Calculated properties

We ran DFT-PBEsol on CGe4SiSn4 in P1 (pressurized to 3 GPa) and found that its volume is 23 A^3/atom. We ran SOGGA on NiPt6Ru in P4/mmm and found that its magnetic moment per atom is 0.1 μB per atom. When AgPbSm in P63mc is calculated with DFT-r2SCAN, the volume is 27 A^3/atom. When MgIn2SnN4 in Pmm2 is calculated with DFT-r2SCAN, the volume is 14 A^3/atom. We ran optB88-vdW on Co2FeRuY4 in Pm and found that its average DOS within approximately ±0.2 eV of the Fermi level is 0.986 states/eV per atom, its spin polarization near the Fermi level is -31.66 % and its largest local magnetic moment (spin contribution) is 1.299 Bohr magnetons. We ran GW (G0W0@HSE06) on Hf2Pt2GaBi in P-4m2 and found that its computed E_gap is 0.8 eV. We ran PET-OMAD-S (machine-learned potential) on zinc(II) sulfide in P63mc (ε_[11-20] = +1.2%, uniaxial) and found that its energy difference ΔE with respect to the unstrained lattice is 0.784 meV/atom and its applied uniaxial stress (σ > 0 for tension) is 1.089 GPa. When Ti3NbRu3Co in Amm2 is calculated with DFT-r2SCAN, the cell length a is 3.078 Å, the cell parameter along the b axis is 8.708 Å, the unit-cell parameter c is 8.701 Å, the theoretical density is 8.524 g cm⁻³ and the mean distance to the closest neighbouring atom is 2.645 Å.